- defect chalcopyrite mercury thiogallate: PBEsol static relative permittivity 11.5
- S [Pm-3m]: PBE B0 84 GPa [measured: S (Fddd): bulk modulus = 7.8 GPa (298 K)]